Li2PdF6 (P42/mnm): theory against experiment

Density
- calculated, r²SCAN0: 4.15 g/cm³
- calculated, r²SCAN+rVV10: 4.14 g/cm³
- calculated, DFT (r2SCAN): 4.06 g/cm³
- expt.: 4.02 g/cm³ (Na2SnF6 type, X-ray)
- expt.: 4 g/cm³ (Na2SnF6 type, pycnometry)